Calculated properties

compound & system & functional & remark & energy separation from the monolayer WS$_{2}$ VBM up to the (+1/-1) transition level [eV] \\
\hline
extra hydrogen atom in an interstitial position near the boundary between HfO$_{2}$ (amorphous) and WS$_{2}$ (monolayer) & depth 0.4 Å in 1L-WS$_{2}$ (from interface 1), 1 O neighbours at q = +1, 1 Hf neighbours at q = -1 & TASK & one site in one model; one charge is only metastable; its depth differs with its charge; the same calculation in HSE06 missed its lab check & 2.18 \\